compound  symmetry  system  theory  remark  surface energy [J/m²]
hexagonal Ru2Y (10-11) surface  P6_3/mmc  -  r2SCAN  -  2.0
Al6As4S3  Cmc21  (510) surface  r2SCAN+rVV10  -  0.8
hexagonal Zr2Hf2CdN3 (0001) surface  P6_3/mmc  -  r2SCAN  -  1.6
monoclinic Cu5Ba2Si2 (101) surface  C2/m  -  r2SCAN  -  0.8
orthorhombic Sn2CdO5 (100) surface  Cmcm  -  r2SCAN  -  0.9
Pt6CuPb  Fm-3m  (110) surface  r2SCAN+rVV10  perhaps lowered by a distortion  1.7
monoclinic ordered NiGe0.75Si0.25 (001) surface  P2_1/m  no spin  r2SCAN+rVV10  -  1.8
Sb2TeSe2  R3m  (01-18) surface  r2SCAN+rVV10  -  0.3